First-principles data

Q: What does r2SCAN give for the Pt12Ni12Si22BAs (110) surface (P1) (non-spin-polarized)?
A: The surface formation energy is 1.35 J m-2.

Q: What does r2SCAN give for intermetallic Zr2Fe3Al (P6_3/mmc)?
A: The rigidity modulus is 81 GPa and the E-modulus is 201 GPa.